DFT results

HSE06 on r²SCAN+rVV10 geometries run on rutile TiO₂ with 1 Ti replaced by Dy and 1 by Ta in a supercell of 8 formula units, most stable of the configurations tested, unstressed, monoclinic Cm (remark: not checked against measurements; 4f levels left out) finished: theoretical energy gap = 3.6 eV
HSE06 on r²SCAN+rVV10 geometries run on AbA BcB CaC AbA BcB CaC AbA polytype of 7-layer WS₂, stacking listed bottom to top, anions in uppercase (remark: not checked against measurements) finished: theoretical energy gap = 1.5 eV
DFT-LDA run on polar orthorhombic (Pca21) ZrO2 with Er on 6.25% of the cation sites and compensating vacancies on 1.56% of the O sites, stress-free, one quasi-random Zr30Er2O63 cell (remark: not checked against measurements; 4f levels left out) finished: theoretical energy gap (counting any defect levels) = 3.3 eV
HSE06 on r²SCAN+rVV10 geometries run on polar orthorhombic (Pca21) ZrO2 with Al on 12.5% of the cation sites and Ta on 12.5% of the cation sites, stress-free, one quasi-random Zr24Al4Ta4O64 cell (remark: not checked against measurements) finished: theoretical energy gap (counting any defect levels) = 5.2 eV
HSE06 on r²SCAN+rVV10 geometries run on HfO₂:Er (6.25 cat%) in the monoclinic P21/c phase with compensating V_O on 1.56% of sites, in-plane lattice fixed to the polar phase's (001) plane at +2% biaxial strain, most stable orientation of this phase, one Hf₃₀Er₂O₆₃ special quasirandom structure (remark: not checked against measurements; 4f levels left out) finished: theoretical energy gap (counting any defect levels) = 5.3 eV
HSE06 on r²SCAN+rVV10 geometries run on lanthanum-doped wurtzite AlN (8.33% of cation sites) with dopants only in alternate basal planes, zero stress, Al₄₄La₄N₄₈ supercell, homogeneous polarization switching via the layered hexagonal phase finished: theoretical energy gap (at the transition state) = 3.1 eV
DFT-LDA run on wurtzite-type GaN with lithium substituted on 4.17% and zirconium on 8.33% of the cation sites, cell and ions relaxed to zero stress, single Ga₄₂Zr₄Li₂N₄₈ SQS cell (remark: the same calculation in HSE06 missed its lab check) finished: theoretical energy gap (counting any defect levels) = 1.7 eV
DFT (PBEsol) run on polar orthorhombic (Pca21) HfO₂ with N on 3.12% of the anion sites and compensating vacancies on 1.56% of the O sites, relaxed lattice, Hf₃₂O₆₁N₂ simulation cell (remark: not checked against measurements) finished: theoretical energy gap (counting any defect levels) = 3.4 eV
HSE06 on r²SCAN+rVV10 geometries run on Gd,Ti-codoped m-ZrO₂ (P21/c), 6.25% Gd and 3.12% Ti per cation site, compensating V_O on 1.56% of O sites, cell and ions relaxed to zero stress, single Zr₂₉Gd₂TiO₆₃ SQS cell (remark: not checked against measurements; 4f levels left out) finished: theoretical energy gap (counting any defect levels) = 4.4 eV
DFT (PBEsol) run on monoclinic (P21/c) ZrO2 with Si on 3.12% of the cation sites and uncompensated vacancies on 3.12% of the O sites, stress-free, one quasi-random Zr31SiO62 cell (remark: not checked against measurements) finished: theoretical energy gap (counting any defect levels) = 0.8 eV
DFT-LDA run on antipolar orthorhombic (Pbca) Hf₀.₅Zr₀.₅O₂ doped with 25 cat.% Ti, cell and ions relaxed to zero stress, single Hf₁₂Zr₁₂Ti₈O₆₄ SQS cell (remark: not checked against measurements) finished: theoretical energy gap (counting any defect levels) = 2.6 eV
DFT (PBEsol) run on wurtzite-type AlN with magnesium substituted on 4.17% and vanadium on 2.08% of the cation sites, cell and ions relaxed to zero stress, single Al₄₅Mg₂VN₄₈ SQS cell (remark: the same calculation in HSE06 missed its lab check) finished: theoretical energy gap (counting any defect levels) = 1.6 eV